PET-OMat-S (machine-learned potential) predicts that Hg3Sb2 [Pn-3m] has an enthalpy of formation of 0.20 eV atom⁻¹.

PET-OMat-S (machine-learned potential) gives PtCoGe [F-43m] an enthalpy of formation of -0.19 eV atom⁻¹.

DFT-PBE gives Ni2TlSe2 [I4/mmm] an enthalpy of formation of -0.27 eV atom⁻¹.

DFT-PBEsol predicts that Fe5Co4Pd [P4/mmm] has an enthalpy of formation of -0.01 eV atom⁻¹.

DFT-PBEsol predicts that Au4InSn [R3] has an enthalpy of formation of -0.10 eV atom⁻¹.

PET-OMat-S (machine-learned potential) predicts that GeSb2SeTe3 [Imm2] has an enthalpy of formation of -0.07 eV atom⁻¹.

DFT-PBE predicts that Ta3SbO10 [Pm] has an enthalpy of formation of -2.44 eV atom⁻¹.

rev-vdW-DF2 gives zinc-blende SnTe an enthalpy of formation of 0.03 eV atom⁻¹. Experimentally, SnTe (Fm-3m) has a formation enthalpy of -61.3 kJ/mol (298 K).

MACE-MPA-0 (machine-learned potential) predicts that PbRu2ZrO6 [P4/mmm] has an enthalpy of formation of -1.28 eV atom⁻¹.

DFT-PBEsol gives Mg2CrWO8 [Amm2] an enthalpy of formation of -2.31 eV atom⁻¹.

DFT (LDA) predicts that MnSnS2 [C2/m] (remark: doubtful: it includes the strain energy of another functional's geometry) has an enthalpy of formation of -0.49 eV atom⁻¹.

DFT-r2SCAN predicts that Sr2SnTiO6 [I4/m] (remark: doubtful: it includes the strain energy of another functional's geometry) has an enthalpy of formation of -3.00 eV atom⁻¹.

MS2 predicts that LiGaC [P63/mmc] has an enthalpy of formation of 0.35 eV atom⁻¹.

DFT-PBEsol predicts that NiAg [R-3m] has an enthalpy of formation of 0.27 eV atom⁻¹.

PET-MAD-S 1.6 (machine-learned potential) gives AgInSe2 [I41/amd] an enthalpy of formation of -0.44 eV atom⁻¹. In the lab, AgInSe2 (I-42d) shows a formation enthalpy of -241.8 kJ/mol.

PET-OMat-S (machine-learned potential) predicts that CaYAl8 [Cmmm] has an enthalpy of formation of -0.22 eV atom⁻¹.